First-principles data

compound & symmetry & theory & result \\
\hline
tetragonal AgIr4La2Ge3 & P-4m2 & DFT (r2SCAN) & ε2 at 3 eV excluding the intraband (Drude) term 15; ε2 at 5 eV excluding the intraband (Drude) term 8.3 \\
AlZr3N2 & P63/mmc & DFT (r2SCAN) & ε2 at 0.5 eV excluding the intraband (Drude) term 45; ε2 at 0.75 eV excluding the intraband (Drude) term 36; ε2 at 1 eV excluding the intraband (Drude) term 24; ε2 at 1.25 eV excluding the intraband (Drude) term 32; ε2 at 1.5 eV excluding the intraband (Drude) term 32; ε2 at 2 eV excluding the intraband (Drude) term 31 \\
tetragonal Ga4AgSr2Ge3 & P-4m2 & DFT (r2SCAN) & ε2 at 3 eV excluding the intraband (Drude) term 17; ε2 at 5 eV excluding the intraband (Drude) term 6.0 \\
Rh4GaSi3 & R3 & DFT (r2SCAN) & ε2 at 0.5 eV excluding the intraband (Drude) term 20; ε2 at 0.75 eV excluding the intraband (Drude) term 20; ε2 at 1 eV excluding the intraband (Drude) term 26; ε2 at 1.25 eV excluding the intraband (Drude) term 15; ε2 at 1.5 eV excluding the intraband (Drude) term 13; ε2 at 2 eV excluding the intraband (Drude) term 11 \\
hexagonal InPdTh & P-62m & DFT (r2SCAN) & ε2 at 3 eV excluding the intraband (Drude) term 11; ε2 at 5 eV excluding the intraband (Drude) term 12 \\
NbPdGe & Pnma & DFT (r2SCAN) & ε2 at 0.5 eV excluding the intraband (Drude) term 49; ε2 at 0.75 eV excluding the intraband (Drude) term 31; ε2 at 1 eV excluding the intraband (Drude) term 24; ε2 at 1.25 eV excluding the intraband (Drude) term 30; ε2 at 1.5 eV excluding the intraband (Drude) term 28; ε2 at 2 eV excluding the intraband (Drude) term 25 \\
orthorhombic Bi3IrBa & Pmn2_1 & r2SCAN+rVV10 & ε2 at 3 eV excluding the intraband (Drude) term 15; ε2 at 5 eV excluding the intraband (Drude) term 7.9 \\
tetragonal CuZr2As3 & P-4m2 & DFT (r2SCAN) & ε2 at 3 eV excluding the intraband (Drude) term 13; ε2 at 5 eV excluding the intraband (Drude) term 13 \\
La2Pd3Zn4In & P-4m2 & DFT (r2SCAN) & ε2 at 3 eV excluding the intraband (Drude) term 8.6; ε2 at 5 eV excluding the intraband (Drude) term 5.7 \\
tetragonal Al2Mg9La & I4_1/amd & DFT (r2SCAN) & ε2 at 0.5 eV excluding the intraband (Drude) term 96; ε2 at 0.75 eV excluding the intraband (Drude) term 82; ε2 at 1 eV excluding the intraband (Drude) term 64; ε2 at 1.25 eV excluding the intraband (Drude) term 53; ε2 at 1.5 eV excluding the intraband (Drude) term 45; ε2 at 2 eV excluding the intraband (Drude) term 25 \\
rhombohedral Ag7Cu & R-3m & DFT (r2SCAN) & ε2 at 0.5 eV excluding the intraband (Drude) term 7.8; ε2 at 0.75 eV excluding the intraband (Drude) term 2.2; ε2 at 1 eV excluding the intraband (Drude) term 0.72; ε2 at 1.25 eV excluding the intraband (Drude) term 0.40; ε2 at 1.5 eV excluding the intraband (Drude) term 0.24; ε2 at 2 eV excluding the intraband (Drude) term 0.62 \\
cubic Ni4Ca3Ge4 & I-43m & DFT (r2SCAN) & ε2 at 0.5 eV excluding the intraband (Drude) term 42; ε2 at 0.75 eV excluding the intraband (Drude) term 21; ε2 at 1 eV excluding the intraband (Drude) term 18; ε2 at 1.25 eV excluding the intraband (Drude) term 19; ε2 at 1.5 eV excluding the intraband (Drude) term 32; ε2 at 2 eV excluding the intraband (Drude) term 17 \\
monoclinic BiGeTe3 & C2/m & r2SCAN+rVV10 & ε2 at 3 eV excluding the intraband (Drude) term 20; ε2 at 5 eV excluding the intraband (Drude) term 3.7 \\
hexagonal CoMnGe & P-62m & DFT (r2SCAN) & ε2 at 3 eV excluding the intraband (Drude) term 18; ε2 at 5 eV excluding the intraband (Drude) term 11 \\
orthorhombic AlZnZr2 & Cmmm & DFT (r2SCAN) & ε2 at 0.5 eV excluding the intraband (Drude) term 67; ε2 at 0.75 eV excluding the intraband (Drude) term 50; ε2 at 1 eV excluding the intraband (Drude) term 29; ε2 at 1.25 eV excluding the intraband (Drude) term 23; ε2 at 1.5 eV excluding the intraband (Drude) term 20; ε2 at 2 eV excluding the intraband (Drude) term 17 \\
monoclinic Cu2Sb (dicopper antimonide) & C2/m & r2SCAN+rVV10 & ε2 at 3 eV excluding the intraband (Drude) term 10; ε2 at 5 eV excluding the intraband (Drude) term 7.4 \\